{"formula": "Zn-Al compound ZnAl3", "sg": "P-6m2", "xc": "PET-OMAD-S (machine-learned potential)", "bulk modulus [GPa]": 78}
{"formula": "Mg-Zn-Al compound MgZnAl", "sg": "F-43m", "xc": "GAM", "density of states within about 0.2 eV of the Fermi level [states/eV per atom]": 0.332, "mean Fermi velocity [10⁵ m/s]": 10.64, "shear modulus (Hill average) [GPa]": 23.20, "Young's modulus (Hill average) [GPa]": 61.12, "elastic constant C11 [GPa]": 78.38, "elastic constant C12 [GPa]": 44.39}
{"formula": "LaW2Si2C", "sg": "P4/mmm", "xc": "PBEsol", "energy of formation [eV/atom]": -0.46}
{"formula": "KRb3AuICl2", "sg": "Pm", "xc": "r2SCAN", "mean distance from Rb to its 6 nearest neighbours [Å]": 3.435, "mean distance from K to its 6 nearest neighbours [Å]": 3.360}
{"formula": "Cd4Mg2STe5", "sg": "P3m1", "xc": "PBEsol", "elastic constant C13 [GPa]": 28.35, "elastic constant C33 [GPa]": 68.89, "elastic constant C44 [GPa]": 11.71, "Poisson's ratio (Hill average)": 0.350, "longitudinal speed of sound in a polycrystal [km/s]": 3.440, "transverse speed of sound in a polycrystal [km/s]": 1.651}
{"formula": "BaCaAs2", "sg": "P-6m2", "xc": "LAK", "remark": "doubtful: it includes the strain energy of another functional's geometry", "energy of formation [eV/atom]": -1.21}
{"formula": "GaAlInB2N5", "sg": "Cm", "case": "-0.8% biaxial strain in the (001) plane", "xc": "r2SCAN", "energy relative to the unstrained cell [meV/atom]": 1.621, "mean in-plane stress, positive in tension [GPa]": -3.486}
{"formula": "CoSb2-type IrN2", "case": "+2.4% biaxial strain in the (010) plane", "xc": "CHGNet 0.3.0 (machine-learned potential)", "remark": "doubtful", "energy relative to the unstrained cell [meV/atom]": 16.13, "mean in-plane stress, positive in tension [GPa]": 10.37}